Calculated properties

an O vacancy with added 2 H near the interface of amorphous HfO2 on amorphous In2O3, 0.0 Å into the amorphous HfO2 from interface 1
functional: r²SCAN
remark: one site in one model; a lower structure may be missing; the passivant doesn't stay bonded at the defect; a nearby site is lower; a lower state of another sort isn't counted; its depth differs with its charge; not checked against measurements
ΔE$_{pass}$ relative to H$_{2}$ molecules, E$_{F}$ at mid-gap of a-In$_{2}$O$_{3}$ (negative = exothermic): -3.07 eV

V_O–H complex near the a-Al$_{2}$O$_{3}$/a-InGaZnO$_{4}$ interface, distance from interface 1 into the amorphous InGaZnO$_{4}$: 6.4 Å
functional: r²SCAN
remark: one site in one model; the defect moves or rebonds away from this site; a lower structure may be missing; the passivant doesn't stay bonded at the defect; includes a wider rearrangement of the stack; not checked against measurements
ΔE$_{pass}$ relative to H$_{2}$ molecules, E$_{F}$ at mid-gap of a-InGaZnO$_{4}$ (negative = exothermic): -1.38 eV

Ge dangling bond (backed by two Si and one Ge) with added H near the interface of SiO2 on relaxed Si0.5Ge0.5(001), at a depth of 1.4 Å in the Si$_{0.5}$Ge$_{0.5}$ from interface 1
functional: r²SCAN
remark: one site in one model; a lower structure may be missing; the same calculation in HSE06 missed its lab check
ΔE(passivation) with H$_{2}$ molecules as the source or sink of atoms, for ε$_{F}$ at midgap in Si$_{0.5}$Ge$_{0.5}$ (negative values exothermic): -0.75 eV

an As dangling bond (backed by three Ga) with added H near the interface of HfO2 on GaAs(110), 0.9 Å into the GaAs from interface 1, the upper (110) face of GaAs against HfO2
functional: HISS
remark: one site in one model; a lower structure may be missing; not checked against measurements
ΔE(passivation) with H$_{2}$ molecules as the source or sink of atoms, for ε$_{F}$ at midgap in GaAs (negative values exothermic): 0.48 eV

In vacancy with 3 added H atoms near the amorphous HfO$_{2}$/amorphous In$_{3}$GaZn$_{2}$O$_{8}$ interface, distance from interface 1 into the amorphous In$_{3}$GaZn$_{2}$O$_{8}$: 3.2 Å
functional: r²SCAN
remark: one site in one model; not checked against measurements
ΔE$_{pass}$ relative to H$_{2}$ molecules, E$_{F}$ at mid-gap of a-In$_{3}$GaZn$_{2}$O$_{8}$ (negative = exothermic): -6.05 eV

a Ge dangling bond (backed by two Ge and one Si) with added H near the interface of SiO2 on relaxed Si0.25Ge0.75(001), 0.5 Å into the Si0.25Ge0.75 from interface 2
functional: HISS
remark: one site in one model; a lower structure may be missing; the same calculation in HSE06 missed its lab check
ΔE(passivation) with H$_{2}$ molecules as the source or sink of atoms, for ε$_{F}$ at midgap in Si$_{0.25}$Ge$_{0.75}$ (negative values exothermic): -0.84 eV

Sn on In's site with added H near the interface of amorphous Al2O3 on amorphous In3GaZn2O8, 6.6 Å into the amorphous In3GaZn2O8 from interface 1
functional: HISS
remark: one site in one model; not checked against measurements
ΔE$_{pass}$ relative to H$_{2}$ molecules, E$_{F}$ at mid-gap of a-In$_{3}$GaZn$_{2}$O$_{8}$ (negative = exothermic): -1.84 eV

Al_Ga with added H near the a-HfO$_{2}$/a-InGaZnO$_{4}$ interface, distance from interface 1 into the amorphous InGaZnO$_{4}$: 1.0 Å
functional: HSE
remark: one site in one model; not checked against measurements
ΔE$_{pass}$ relative to H$_{2}$ molecules, E$_{F}$ at mid-gap of a-InGaZnO$_{4}$ (negative = exothermic): -2.62 eV

Ge_Ga with added H near the a-SiO$_{2}$/a-InGaZnO$_{4}$ interface, distance from interface 1 into the amorphous InGaZnO$_{4}$: 2.5 Å
functional: HISS
remark: one site in one model; not checked against measurements
ΔE$_{pass}$ relative to H$_{2}$ molecules, E$_{F}$ at mid-gap of a-InGaZnO$_{4}$ (negative = exothermic): -1.65 eV

Si dangling bond (backed by two Si and one O) with added H near the interface of SiO2 on Si(001) (model 3), 0.8 Å from interface 2 on the Si side
functional: HSE
remark: one site in one model; a lower structure may be missing; this method missed its lab check
energy change on passivation, with atoms exchanged with H$_{2}$ molecules and the Fermi level at the centre of the silicon band gap (negative if energy is released): -1.07 eV

an O vacancy with added 2 H near the interface of amorphous HfO2 on amorphous InGa3Zn2O8, 2.0 Å into the amorphous HfO2 from interface 1
functional: HISS
remark: one site in one model; includes a wider rearrangement of the stack; a lower structure may be missing; the passivant doesn't stay bonded at the defect; not checked against measurements
ΔE$_{pass}$ relative to H$_{2}$ molecules, E$_{F}$ at mid-gap of a-InGa$_{3}$Zn$_{2}$O$_{8}$ (negative = exothermic): -4.10 eV

Cl on S's site with added H near the interface of amorphous HfO2 on monolayer MoS2, 1.3 Å from interface 1 in monolayer MoS$_{2}$
functional: HISS
remark: one site in one model; not checked against measurements
passivation reaction energy (negative if exothermic) exchanging atoms with H2 molecules (Fermi level at mid-gap of monolayer MoS2): -1.57 eV

In on Si's site with added H near the interface of HfO2/SiO2 on Si0.75Ge0.25(001) strained to Si, 3.0 Å beneath interface 1 in Si$_{0.75}$Ge$_{0.25}$, upper (001) Si$_{0.75}$Ge$_{0.25}$–SiO$_{2}$ interface
functional: HISS
remark: one site in one model; not checked against measurements
ΔE(passivation) with H$_{2}$ molecules as the source or sink of atoms, for ε$_{F}$ at midgap in Si$_{0.75}$Ge$_{0.25}$ (negative values exothermic): 0.31 eV

N_O + H near the a-Al$_{2}$O$_{3}$/bixbyite-In$_{2}$O$_{3}$(001) interface, 0.1 Å past interface 1 into the bixbyite In$_{2}$O$_{3}$
functional: HSE
remark: one site in one model; includes a wider rearrangement of the stack; not checked against measurements
reaction energy ΔE for passivation with a reservoir of H$_{2}$ molecules and the Fermi level in the middle of the bixbyite In$_{2}$O$_{3}$ band gap (exothermic if ΔE < 0): -1.85 eV

Ga dangling bond (backed by three N) with added H near the interface of Al2O3 on Al0.25Ga0.75N(0001), 0.8 Å deep in Al$_{0.25}$Ga$_{0.75}$N, interface 1, Ga-face (0001) Al$_{0.25}$Ga$_{0.75}$N/Al$_{2}$O$_{3}$
functional: HSE
remark: one site in one model; a lower structure may be missing; not checked against measurements
ΔE(passivation) with H$_{2}$ molecules as the source or sink of atoms, for ε$_{F}$ at midgap in Al$_{0.25}$Ga$_{0.75}$N (negative values exothermic): 0.18 eV

O dangling bond (backed by one Si) with added H near the interface of SiO2 on Si0.75Ge0.25(001) strained to Si, distance from interface 1 into the amorphous SiO$_{2}$: 5.4 Å
functional: HISS
remark: one site in one model; a lower structure may be missing; the same calculation in HSE06 missed its lab check
ΔE(passivation) with H$_{2}$ molecules as the source or sink of atoms, for ε$_{F}$ at midgap in Si$_{0.75}$Ge$_{0.25}$ (negative values exothermic): -2.46 eV

O vacancy with added 2 H near the interface of HfO2 on Si(001), 0.3 Å into the amorphous HfO2 from interface 1, the upper (001) face of Si against HfO2
functional: HISS
remark: one site in one model; the defect moves or rebonds away from this site; a nearby site is lower; the passivant doesn't stay bonded at the defect; its depth differs with its charge; not checked against measurements
energy change on passivation, with atoms exchanged with H$_{2}$ molecules and the Fermi level at the centre of the silicon band gap (negative if energy is released): -0.62 eV

Sn_Ga with added H near the a-Al$_{2}$O$_{3}$/a-InGa$_{3}$Zn$_{2}$O$_{8}$ interface, distance from interface 1 into the amorphous InGa$_{3}$Zn$_{2}$O$_{8}$: 2.2 Å
functional: r²SCAN
remark: one site in one model; not checked against measurements
ΔE$_{pass}$ relative to H$_{2}$ molecules, E$_{F}$ at mid-gap of a-InGa$_{3}$Zn$_{2}$O$_{8}$ (negative = exothermic): -1.25 eV

Se vacancy with added 2 H near the interface of amorphous HfO2 on monolayer WSe2, 1.6 Å from interface 1 in monolayer WSe$_{2}$
functional: HSE06+D3(BJ)
remark: one site in one model; not checked against measurements
passivation reaction energy (negative if exothermic) exchanging atoms with H2 molecules (Fermi level at mid-gap of monolayer WSe2): -0.81 eV

O vacancy with 2 added H atoms near the amorphous Al$_{2}$O$_{3}$/amorphous InGaZn$_{4}$O$_{7}$ interface, distance from interface 1 into the amorphous InGaZn$_{4}$O$_{7}$: 6.4 Å
functional: HSE
remark: one site in one model; a lower structure may be missing; the passivant doesn't stay bonded at the defect; includes a wider rearrangement of the stack; not checked against measurements
ΔE$_{pass}$ relative to H$_{2}$ molecules, E$_{F}$ at mid-gap of a-InGaZn$_{4}$O$_{7}$ (negative = exothermic): -3.31 eV

As dangling bond (backed by two Ga and one As) with added H near the interface of Al2O3 on As-terminated GaAs(001), 1.2 Å from interface 2 on the GaAs side, bottom As-terminated GaAs(001) surface in contact with Al$_{2}$O$_{3}$
functional: HSE
remark: one site in one model; a lower structure may be missing; not checked against measurements
ΔE(passivation) with H$_{2}$ molecules as the source or sink of atoms, for ε$_{F}$ at midgap in GaAs (negative values exothermic): 0.48 eV

an N dangling bond (backed by two Si) with added H near the interface of Si3N4 on Si(001), 0.1 Å into the Si from interface 2
functional: HISS
remark: one site in one model; a lower structure may be missing; the same calculation in HSE06 missed its lab check
energy change on passivation, with atoms exchanged with H$_{2}$ molecules and the Fermi level at the centre of the silicon band gap (negative if energy is released): -1.68 eV

regular Si-Si bond with added H near the interface of Si4O5N2 on Si(001), 1.0 Å from interface 1 on the Si side
functional: HSE
remark: one site in one model; the passivant doesn't stay bonded at the defect; not checked against measurements
energy change on passivation, with atoms exchanged with H$_{2}$ molecules and the Fermi level at the centre of the silicon band gap (negative if energy is released): 0.30 eV

C dangling bond with three Si neighbors and an added H atom near the 4H-SiC(0001)/Al$_{2}$O$_{3}$ interface, depth 1.1 Å in the 4H-SiC, Al$_{2}$O$_{3}$ on C-face (000$\bar{1}$), interface 2
functional: r²SCAN
remark: one site in one model; a lower structure may be missing; the same calculation in HSE06 missed its lab check
defect passivation energy (products minus reactants) for a molecular H$_{2}$ reservoir, with E$_{F}$ midway between the VBM and CBM of 4H-SiC: -1.46 eV

N on Si's site with added H near the interface of pseudomorphic Si0.75Ge0.25 on Si(001), 3.7 Å from interface 1 on the Si side
functional: HISS
remark: one site in one model; not checked against measurements
ΔE(passivation) with H$_{2}$ molecules as the source or sink of atoms, for ε$_{F}$ at midgap in Si$_{0.75}$Ge$_{0.25}$ (negative values exothermic): -0.75 eV

In dangling bond (backed by two P and one O) with added H near the interface of Al2O3 on In-terminated InP(001), 0.4 Å beneath interface 1 in InP, upper cation-terminated (001) InP–Al$_{2}$O$_{3}$ interface
functional: HISS
remark: one site in one model; includes a wider rearrangement of the stack; a lower structure may be missing; not checked against measurements
ΔE(passivation) with H$_{2}$ molecules as the source or sink of atoms, for ε$_{F}$ at midgap in InP (negative values exothermic): 0.05 eV

an O vacancy with added 2 H near the interface of amorphous HfO2 on amorphous InGaZn4O7, 5.4 Å into the amorphous HfO2 from interface 1
functional: r²SCAN
remark: one site in one model; the defect moves or rebonds away from this site; a lower structure may be missing; the passivant doesn't stay bonded at the defect; not checked against measurements
ΔE$_{pass}$ relative to H$_{2}$ molecules, E$_{F}$ at mid-gap of a-InGaZn$_{4}$O$_{7}$ (negative = exothermic): -2.64 eV